Calculated properties

1. gaseous FNO2, name: nitryl fluoride: binary-encounter-Bethe (BEB) theory on G0W0 levels//ωB97X-D3(BJ) (remark: not checked against measurements) electron energy E_max at peak ionization cross section 110 eV
2. ZB indium(III) phosphide, pair made of substitutional sulfur on the phosphorus site and a missing indium atom, charge 0, spin 1, about Cs symmetry, nucleus: P with 4 In at 2.56 Å, 4.05 Å from the atom with the most spin, mean of 2 alike: DFT-HSE06 (remark: the ground state is unsure) spin density integrated over the atom's Voronoi cell 0.042 electrons, PAW-sphere s spin population of the atom 0.002 electrons, p contribution to the site's PAW-sphere spin magnetisation 0.024 electrons
3. Rh (metallic rhodium) (space group #225), (111) cleavage through a layer of substitutional Sb on Rh sites, Γ_Sb = 4.0 nm⁻² (1 per 4 primitive 2D cells), cell charge q = 0, cleaved between atomic planes spaced by 2.19 Å: DFT-r2SCAN unrelaxed cleavage energy at full separation 3.701 J m-2
4. TiB2 (titanium diboride) (space group #191), zirconium diffusion by exchange with a vacancy, substitutional on the Ti site, paired with V_Ti: optB86b-vdW on r2SCAN geometries (remark: not checked against measurements; may not be converged with the cell's size) solute–vacancy binding energy (positive = attractive) 0.02 eV
5. atomic Cl adsorbed on Si-terminated NiSi2(111) precovered with 10.4 Si per nm², 1.15 nm² cell: r2SCAN+rVV10//rev-vdW-DF2 (remark: the same calculation in rev-vdW-DF2 missed its lab check on clean surfaces) adsorbate binding energy (negative = attractive) -3.85 eV, ΔE_ads relative to the clean surface (positive = weaker adsorption) -0.18 eV
6. oxidative attack of aqueous HO2⁻ on the Si–Ge bond of the Si(GeH3)(OH)2–GeH3 cluster model of SiGe, 6 extra explicit H2O, [etchant] = 1 M, multistep oxidation pathway: ωB97M-V/SMD//B3LYP-D4 (remark: this method missed its lab check) ΔE_elec of the reactant complex vs. separated reactants -88.5 kJ/mol, electronic energy of the first transition state (Si-O bond formation) relative to the separated reactants -49.7 kJ/mol, ΔE_el(separated reactants → intermediate adduct) -79.0 kJ/mol, ΔE(TS2) relative to separated reactants, Ge-O formation with Si-Ge and O-O cleavage and H transfer -44.3 kJ/mol, ΔE_elec of the product complex vs. separated reactants -548.1 kJ/mol
7. polar orthorhombic (Pca21) Hf0.75Zr0.25O2 with Sr on 6.25% of the cation sites and compensating vacancies on 3.12% of the O sites, stress-free, one quasi-random Hf23Zr7Sr2O62 cell, uniform polarization reversal with oxygen crossing the cation planes, through Pbcm: r2SCAN+rVV10 (remark: not checked against measurements) polarization reversal barrier 135.1 meV per formula unit, energy difference between the reversed and initial states at fixed dopant positions -3.5 meV per formula unit, spontaneous polarization P_s (half the switched charge along c) 62.4 μC/cm²
8. a shorted capacitor of tetragonal (P4mm) PbTiO3 (001) between Cr(001) electrodes, 16 cation planes thick, ending in TiO2 below and PbO above, bcc Cr strained to fit the film, abrupt single-domain model, polarized toward the top interface: r2SCAN+rVV10 (remark: not checked against measurements) through-thickness strain in the middle of the film relative to bulk strained to the same in-plane lattice -0.7 %, mean out-of-plane polar cation–anion off-centring in the bulk material 0.41 Å
9. wurtzite gallium(III) nitride (space group #186), pair made of substitutional zinc on the gallium site and a missing gallium atom, spin-polarized, total moment 2 μB at charge state -2 and 1 μB at charge state -3, not the lowest-energy structure but a metastable one at charge state -3: DD-r2SCAN (remark: the pair isn't bound at some charges; such values missed their lab check) emission bandwidth at 0 K for hole capture by a center of charge -3 0.39 eV
10. Ag (elemental silver) (space group #225), chlorine diffusing interstitially: r2SCAN + harmonic transition-state theory (remark: not checked against measurements; most of the impurity would be trapped at vacancies, so a measured diffusivity would be lower) log₁₀[D(100 °C)/(m² s⁻¹)] -10.3, log₁₀[D(400 °C)/(m² s⁻¹)] -8.5, log₁₀[D(800 °C)/(m² s⁻¹)] -7.7, apparent activation energy of the diffusion coefficient at 400 °C 0.29 eV, log10 D_0 (D_0 in m²/s, T = 400 °C) -6.4
11. Cu (copper) (space group #225), [1-10] step on the (110) surface, no reconstruction, monolayer-high: DFT-PBEsol (remark: not checked against measurements; not converged with the slab's thickness or the k-mesh; not resolved from the numerical error) inverse-square step repulsion constant A (A/w² contribution to the step energy per length at separation w) 76 meV Å
12. hydroxyl-covered monoclinic ZrO2(-111) with a bridging OH density of 4.5 × 10¹⁴ cm⁻², N atom (in C6H16HfN2; bonded to 2 C and Hf, and to Zr of the surface) of the adsorbed product of the step O-H* + O-Hf(NEtMe)3* → (O)2Hf(NEtMe)2* + HNEtMe (earlier: Hf(NEtMe)4 binds at O-H and loses NEtMe as HNEtMe), areal coverage of 0.75 per square nanometer: r2SCAN ΔSCF on r2SCAN+rVV10 geometries (remark: its lab check passed, but had no case like this; the product may have lower forms) BE(N 1s) relative to E_vac of the surface prior to adsorption (single-line experimental calibration) 402.45 eV
13. bimolecular gas-phase exchange NiCl2 + In(CH3)3 → Ni(CH3)Cl + In(CH3)2Cl: ωB97X-D3(BJ) entropy of reaction at 298 K and 1 bar 15.2 J/(mol K), ZPE correction to ΔH_rxn 0.4 kJ/mol
14. ordered Hf0.5Zr0.5O2 (space group #7), pair made of substitutional tungsten on the hafnium site and a missing hafnium atom, polar orthorhombic phase, Hf and Zr in alternate (001) planes, charge -1, spin 1/2, about C1 symmetry, nucleus: Hf with 7 O at 2.02 to 2.26 Å, 2.12 Å from the atom with the most spin: DD-PBE0 on HSE06 geometries (remark: this charge is never the stable one) spin density integrated over the atom's Voronoi cell -0.012 electrons
15. the reaction AlH(CH3)2* → Al(CH3)2* + H* on Al/Ir-terminated IrAl(110) precovered with 3.9 Al per nm², 1.02 nm² cell: optB88-vdW//rev-vdW-DF2 (remark: the same calculation in rev-vdW-DF2 missed its lab check on clean surfaces' barriers; the clean surface was searched harder than the layer; no saddle was found on the path; the clean surface's value is doubtful) E_max(covered) − E_max(clean) along the proposed path, each referenced to the gas 0.91 eV
16. TiSi (titanium monosilicide) (space group #62), suspended (100)-oriented film, 2.93 nm in thickness,, 36 atomic layers thick, terminated on each side by Ti 0.86 Å above the next Si plane before relaxation, current in the [001] direction at 300 K: DFT-r2SCAN (remark: not checked against measurements) ballistic electrical conductance per unit transverse length 7.26 G₀/nm, ballistic Landauer conductance per cross-sectional area G/A 0.192 ×10¹⁵ S/m², Sharvin conductance per unit area relative to the bulk value 0.828, CRTA conductivity divided by the bulk value at identical τ 0.520
17. Al2O3 analogue of monolayer α-In2Se3, polar start, lower cation fourfold and upper cation sixfold coordinated, relaxed: DFT-PBEsol (remark: not checked against measurements; another form is lower than the polar one) valence-band maximum (VBM) vs. vacuum above the slab -8.702 eV, E_CBM w.r.t. the vacuum above the top surface -6.254 eV
18. GeH4 adsorbed on the hydroxylated (110) surface of rutile SnO2 carrying 4.7 terminal and 4.7 bridging OH per nm², undissociated, 0.78 molecules/nm²: r2SCAN+rVV10 Bader charge on the adsorbate (net, positive for electron loss) 0.01 e, adsorption-induced vacuum level shift 0.04 eV
19. first intermediate in the aqueous cleavage of the Si-O bond of SiF3-OAl(OH)3⁻ (a cluster model of a silicate of Al) by F⁻, 3 further explicit waters, etchant at 1 mol/L, associative path; at this point: adduct: B3LYP-D4/C-PCM (remark: continuum solvation is poor at so high a charge) Si-O bond distance (bond to the leaving group) 1.606 Å
20. TS2 for Si–N bond cleavage in Si(NH2)(OH)2–NHSiH3 (silicon nitride cluster model) by H2PO4⁻ in water, 3 further explicit waters, etchant at 1 mol/L, associative path; at this point: H transfer: ωB97M-V/SMD//B3LYP-D4 Si(central)–N(leaving) Wiberg index 0.55, IAO charge on the central Si atom 1.82 e, net atomic charge of the leaving N from IAO population analysis -1.07 e
21. amorphous In-Zn oxide (In:Zn = 1:1), H atom (of a hydroxyl; nearest O at 0.974 and 1.84 Å; its O has Zn at 2.05 Å (which has 5 O), Zn at 2.05 Å (4 O)) at interstitial H (charge -1; as a hydroxyl; nearest metals Zn at 2.5 Å, Zn at 2.7 Å, In at 2.8 Å, In at 2.8 Å and In at 3.0 Å): DFT-r2SCAN (remark: such values missed their lab check, which had only other elements; a learned potential made the glass; it may ionize in a larger cell; metals trap two of the electrons, and in HSE06 such forms are almost never as stable as charge +1) ²H quadrupole coupling C_Q (eQV_zz/h) 0.262 MHz, EFG tensor asymmetry 0.04
22. w-aluminum nitride, pair made of substitutional calcium on the aluminum site and substitutional titanium on the aluminum site, ground-state structure at each charge state q: DD-r2SCAN (remark: not checked against measurements) V_rel (q = +1, E_F = VBM) 14.7 Å³, V_rel (q = +1, E_F = CBM) 21.7 Å³, strain derivative of the defect formation energy, dE_f/dε, for biaxial tension in the (001) plane, q = +1, E_F at the VBM -266 meV/%, dE_f/dε for uniaxial stress ∥ [100] (ε > 0 in tension, q = +1, E_F = E_VBM, min. over orientations) -107 meV/%, max ∂E_form/∂ε for [100] uniaxial stress, tension positive, maximum taken over orientations, charge state q = +1, ε_F = VBM -88 meV/%
23. wurtzite GaN with Sr on 16.7% of the cation sites and Ge on 16.7% of the cation sites, stress-free, one quasi-random Ga32Sr8Ge8N48 cell, lowest unconstrained path found for polarization reversal in 48 formula units: r2SCAN+rVV10 (remark: not checked against measurements) polarization reversal barrier 73.8 meV per formula unit
24. As-doped CdTe (F-43m, 9.0×10²⁰ cm⁻³, 6.25% of Te sites substituted), periodically arranged neutral impurities, cell dimensions from r2SCAN+rVV10 for the undoped crystal, no spin-orbit interaction: LAK on r2SCAN geometries (remark: the same calculation in HSE06 missed its lab check) computed host band gap change from the same number of free holes alone (jellium countercharge, no dopant atoms) 0.014 eV, increase in the optical gap ΔE_g,opt (undoped host, equal hole density in jellium) 0.385 eV, optical mass of the pristine host at the same hole density with compensating jellium 0.649 m_0, unscreened intraband plasma energy ħω_p of the undoped host cell charged with an equal number of holes in jellium 1.39 eV